DFT results

HSE06 gives the (100) surface of Y2Au2Pb (space group P42/mnm) (7.9 Å film) (remark: doubtful: it includes the strain energy of another functional's geometry) a surface energy γ of 1.2 J m-2.
PBEsol gives a (101̄1)-oriented surface of Ta₇Cr₆ (space group R3̄m) (d_slab = 4.2 Å) a surface energy γ of 3.4 J m-2.
PET-OMat-S (machine-learned potential) gives a (010)-oriented surface of ScAg₂Zn (space group Cmcm) (d_slab = 10.2 Å) a surface energy γ of 0.9 J m-2.
PBEsol gives a (110)-oriented surface of MgC₂ (space group P4₂/mnm) (d_slab = 8.3 Å) a surface energy γ of 0.8 J m-2.
r2SCAN+SOC predicts that a (100)-oriented surface of La₂AlSi (space group P2₁/m) (d_slab = 11.7 Å) (remark: doubtful: it includes the strain energy of another functional's geometry) has a surface energy γ of 1.1 J m-2.
PET-OMat-S (machine-learned potential) gives a (001)-oriented surface of MnCoPt₂Ni₂ (space group P2/m) (d_slab = 19.0 Å) a surface energy γ of 1.4 J m-2.
HSE06 predicts that a (112̄0)-oriented surface of Ba₂MgAu₆Si (space group R3̄m) (d_slab = 10.1 Å) (remark: doubtful: it includes the strain energy of another functional's geometry) has a surface energy γ of 0.6 J m-2.
HSE06 gives a (110)-oriented surface of RhBi₄ (space group P4/nbm) (d_slab = 6.6 Å) (remark: doubtful: it includes the strain energy of another functional's geometry) a surface energy γ of 0.4 J m-2.